First-principles data

reaction Ti(CH3CH(CH3)O)4* → Ti(CH3CH(CH3)O)3(CH3C(CH3)O)* + H* on Si-terminated C54-TiSi2(111); RPBE//rev-vdW-DF2 (remark: DFT didn't follow the whole path; the reactant is unbound in this method, so this means little); activation energy (Ea) relative to the adsorbed reactant state 1.40 eV
reaction AlH3(N(CH3)3)* → AlH2(N(CH3)3)* + H* on Al-terminated θ-CuAl2(001) precovered with 2.2 acac per nm², 1.83 nm² cell, acac: acetylacetonate; r2SCAN+rVV10//rev-vdW-DF2 (remark: the same calculation in rev-vdW-DF2 missed its lab check on clean surfaces' barriers; the surface itself rearranges; the layer rearranges into a higher form than its reference, and a lower one may exist; the layer has a lower arrangement that the search missed; the barrier may be too high, as the path starts above the reactants' lowest state); activation energy (Ea) relative to the adsorbed reactant state 1.19 eV
C–H bond scission in adsorbed ethylcyclopentadienyl to give cyclo[C(CHCH3)CHCHCHCH]* + H* on Ni(111); rev-vdW-DF2 (remark: this method missed its lab check); activation energy (Ea) relative to the adsorbed reactant state 0.35 eV
reaction RhCp(CO)2* → RhCp(CO)* + CO* on Rh(111); optB88-vdW//rev-vdW-DF2 (remark: the same calculation in rev-vdW-DF2 missed its lab check; it probably has a faster way to split); activation energy (Ea) relative to the adsorbed reactant state 0.05 eV; ETS relative to the gas-phase reactant -3.13 eV
decomposition of adsorbed CCHCHCHC to adsorbed CHCHC and adsorbed CHC on the Ru(0001) surface; RPBE//rev-vdW-DF2; activation energy (Ea) relative to the adsorbed reactant state 1.82 eV
the reaction Mo(N(CH3)2)3* → Mo(N(CH3)2)2* + N(CH3)2* on Mo(321); r2SCAN+rVV10//rev-vdW-DF2 (remark: the same calculation in rev-vdW-DF2 missed its lab check); activation energy (Ea) relative to the adsorbed reactant state 0.02 eV
decomposition of adsorbed Co(CH2CHCH)(CO)3 to adsorbed Co(CO)3 and adsorbed CH2CHCH on the Co(0001) surface; r2SCAN+rVV10//rev-vdW-DF2 (remark: the same calculation in rev-vdW-DF2 missed its lab check; its magnetic state may differ from rev-vdW-DF2's; the saddle is mainly another motion than the bond's breaking); activation energy (Ea) relative to the adsorbed reactant state 0.29 eV
the reaction TiCp(NH)Cl* → TiCp(NH)* + Cl* on N/Ti-terminated TiN(100); RPBE//rev-vdW-DF2; activation energy (Ea) relative to the adsorbed reactant state 0.98 eV